Simulation summary

## monoclinic Y-Cu-Ga compound YCu4Ga8 (space group No. 12), neutral Cu vacancy (V_Cu), 26-atom cell, chemical potentials of the pure elements
BEEF-vdW results
remark: doubtful: it includes the strain energy of another functional's geometry
defect formation energy: 0.0 eV

## Ga2Al5Sb7 (space group I-4m2), neutral Sb vacancy (site 1 of 4), 28-atom cell, from the pure elements
PET-MAD-S 1.6+D3(BJ) (machine-learned potential) results
defect formation energy: 3.3 eV

## Ba3In2WO9 (space group P-3m1), neutral Ba vacancy (site 1 of 2), 45-atom cell, from the pure elements
r2SCAN+rVV10 results
defect formation energy: 9.4 eV

## cubic palladium copper boride Pd5Cu5B2 (space group No. 216), neutral Cu vacancy (V_Cu) (14-fold site), 24-atom cell, chemical potentials of the pure elements
MACE-MPA-0 (machine-learned potential) results
defect formation energy: 0.9 eV

## trigonal barium magnesium bismuth hydride BaMgBiH (space group No. 156), neutral H vacancy (V_H), 32-atom cell, chemical potentials of the pure elements
HSE06 results
remark: doubtful: it includes the strain energy of another functional's geometry
defect formation energy: 1.0 eV

## rhombohedral Y8As3Te4Se (space group No. 166), neutral Y vacancy (V_Y) (next to 3 As and 3 Te), 32-atom cell, chemical potentials of the pure elements
r2SCAN+SOC results
remark: doubtful: it includes the strain energy of another functional's geometry
defect formation energy: 2.2 eV

## tetragonal Ca-Sc-Ga compound CaScGa (space group No. 129), neutral interstitial N atom (N_i), 24-atom cell, chemical potentials of the pure elements
HSE06 results
remark: doubtful: it includes the strain energy of another functional's geometry
defect formation energy: -1.3 eV

## hexagonal Zr3GeN2 (space group No. 194), neutral Ge vacancy (V_Ge), 36-atom cell, chemical potentials of the pure elements
r2SCAN+SOC results
remark: doubtful: it includes the strain energy of another functional's geometry
defect formation energy: 2.3 eV

## monoclinic In6TeS2Se3 (space group No. 8), neutral In vacancy (V_In) (site 2 of 6), 36-atom cell, chemical potentials of the pure elements
LDA results
remark: doubtful: it includes the strain energy of another functional's geometry
defect formation energy: 2.5 eV

## monoclinic W3NbSe4Te4 (space group No. 6), neutral Nb-on-Te antisite defect (Nb_Te) (site 2 of 4), 24-atom cell, chemical potentials of the pure elements
PET-MAD-S 1.6 (machine-learned potential) results
remark: doubtful: it includes the strain energy of another functional's geometry
defect formation energy: 2.5 eV

## YMn2B2 (yttrium manganese boride) (space group I4/mmm), neutral manganese antisite on the yttrium site, pure-element reservoirs, 25-atom supercell
GGA-PBEsol results
defect formation energy: 2.7 eV

## monoclinic tantalum niobium indium sulfide Ta2NbIn2S6 (space group No. 5), neutral In vacancy (V_In), 33-atom cell, chemical potentials of the pure elements
HSE06 results
remark: doubtful: it includes the strain energy of another functional's geometry
defect formation energy: 0.0 eV

## monoclinic Sc-Zr compound Sc3Zr (space group No. 12), neutral interstitial N atom (N_i), 32-site supercell, μ_Sc at the Sc-rich limit
HSE06 results
remark: doubtful: it includes the strain energy of another functional's geometry
defect formation energy: -3.9 eV

## hexagonal pentacopper silicide (space group No. 189), neutral Si vacancy (V_Si), 36-site supercell, μ_Si at the Si-rich limit
GGA-PBEsol results
defect formation energy: 1.7 eV

## trigonal Pt4HfSe9Te (space group No. 156), neutral Se vacancy (V_Se) (site 6 of 9), 45-atom cell, chemical potentials of the pure elements
r2SCAN+D3(BJ) results
defect formation energy: 2.1 eV

## tetragonal barium palladium phosphide BaPd2P (space group No. 141), neutral interstitial C atom (C_i), 32-atom cell, chemical potentials of the pure elements
GGA-PBEsol results
defect formation energy: 1.9 eV